δ2-MoN (101̄0) surface, 5.0 Å thick | GGA-PBEsol | surface energy 1.12 J/m2
Ca₃Cu₂O₄Cl₂ (101) surface in I4/mmm, 3.8 Å thick | r²SCAN (remark: doubtful: it includes the strain energy of another functional's geometry) | surface energy 0.91 J/m2
B2 CuZn (110) surface, 12.5 Å thick | r²SCAN+D3(BJ) (remark: doubtful: it includes the strain energy of another functional's geometry) | surface energy 1.78 J/m2
CoNiGeSi in P21, (100) surface, 13.7 Å film | GGA-PBEsol (remark: doubtful: it includes the strain energy of another functional's geometry) | surface energy 1.47 J/m2
Nb in Im-3m, (111) surface, 10.5 Å film | GGA-PBE | surface energy 2.40 J/m2; vs experiment: Nb (Im-3m): mean surface energy 2.1 J/m² (high temperature, printed temperature unit doubtful)
Ti₂NbN₃ (001) surface in I4/mmm, 6.4 Å thick | PET-OMat-S (machine-learned potential) | surface energy 1.15 J/m2
W (111) surface, 5.5 Å thick | EAM (force field) | surface energy 2.94 J/m2; vs experiment: W (Im-3m): mean surface energy 2.9 J/m² (crystal-vapor)
InGaAlN3 in P21, (100) surface, 9.8 Å film | PBEsol+D3 (remark: doubtful: it includes the strain energy of another functional's geometry) | surface energy 2.20 J/m2
Au (111) surface, 11.8 Å thick | MACE-MPA-0 (machine-learned potential) | surface energy 0.69 J/m2; vs experiment: Au (fcc, Fm-3m): mean surface energy 1.4 J/m²
MnSb in P63/mmc, (10-10) surface, 13.8 Å film | MACE-MPA-0 (machine-learned potential) | surface energy 0.69 J/m2
Co₂PtSi₆ (101̄0) surface in P3̄m1, 9.9 Å thick | GGA-PBEsol | surface energy 1.86 J/m2
β-PtI₂ (010) surface, 12.8 Å thick | RPBE (remark: doubtful: it includes the strain energy of another functional's geometry) | surface energy 0.28 J/m2
Nb2W5 in C2/m, (001) surface, 10.5 Å film | GGA-PBE (remark: doubtful: it includes the strain energy of another functional's geometry) | surface energy 3.54 J/m2
anatase IrO₂ (001) surface in I4₁/amd, 7.2 Å thick | GGA-PBEsol | surface energy 1.48 J/m2
GaSe in P63/mmc, (10-10) surface, 9.8 Å film | PET-MAD-S 1.6 (machine-learned potential) | surface energy 0.25 J/m2
AlB2-type MoB₂ (112̄0) surface, 7.6 Å thick | LDA (remark: doubtful: it includes the strain energy of another functional's geometry) | surface energy 2.87 J/m2
Fe3CoPtNi in P3m1, (11-20) surface, 7.9 Å film | EAM (force field) | surface energy 2.13 J/m2
3R-CuRhO₂ (101̄0) surface, 5.3 Å thick | SCAN (remark: doubtful: it includes the strain energy of another functional's geometry) | surface energy 1.94 J/m2
NbO2 in C2/m, (100) surface, 6.2 Å film | GGA-PBE | surface energy 1.17 J/m2
CuBiS₂ (100) surface in Pnma, 15.4 Å thick | PBEsol+D3 (remark: doubtful: it includes the strain energy of another functional's geometry) | surface energy 0.73 J/m2
beta-Ga₂O₃ (100) surface in C2/m, 17.9 Å thick | PET-OMat-S (machine-learned potential) | surface energy 0.45 J/m2
YAl₃N₄ (112̄0) surface in P3m1, 8.2 Å thick | MACE-MPA-0 (machine-learned potential) | surface energy 1.02 J/m2
antifluorite Mg2Sn in Fm-3m, (111) surface, 3.9 Å film | optB88-vdW | surface energy 0.65 J/m2
SnSi2CGe2 in Imm2, (010) surface, 7.8 Å film | PET-OMAD-S (machine-learned potential) | surface energy 1.08 J/m2
FeVSi₂ (100) surface in P2₁, 13.7 Å thick | PET-OMat-S (machine-learned potential) | surface energy 2.19 J/m2
Ga₂Al₂P₃As (112̄0) surface in R3m, 9.8 Å thick | GGA-PBE | surface energy 0.76 J/m2
Ni2GeSi in Pmc21, (010) surface, 11.2 Å film | GGA-PBEsol | surface energy 2.25 J/m2
B33 ZrNi (110) surface in Cmcm, 9.3 Å thick | EAM (force field) | surface energy 2.37 J/m2
NaTaO₃ (100) surface in Cmcm, 10.8 Å thick | GGA-PBE | surface energy 0.29 J/m2
CsAlBr4 in Pnma, (001) surface, 10.3 Å film | PET-OMAD-S+D3(BJ) (machine-learned potential) | surface energy 0.16 J/m2
BaAg₂Ga (112̄0) surface in R3̄m, 4.6 Å thick | MACE-MPA-0 (machine-learned potential) | surface energy 0.57 J/m2
MnP-type IrSi (100) surface in Pnma, 11.1 Å thick | GGA-PBE (remark: doubtful: it includes the strain energy of another functional's geometry) | surface energy 2.60 J/m2